| Formula | Case | Functional | Remark | ¹¹⁵In nuclear quadrupole coupling constant (C_Q) [MHz] | EFG asymmetry parameter η |
|---|---|---|---|---|---|
| amorphous InGaZnO$_4$ with a low mass density of 5.53 g cm⁻³ | In atom (bonded to 5 O; to 6 O without the defect; 2.44 Å from the defect) at an O vacancy holding one H (charge +1; as H on metal; the missing O was bonded to 3 In and 1 Ga; nearest metals Ga at 1.9 Å, In at 2.2 Å, In at 2.4 Å, In at 2.6 Å and Zn at 3.3 Å) | r²SCAN | such values missed their lab check, which had only other elements; a learned potential made the glass; includes a lasting rearrangement of the glass | -227 | 0.49 |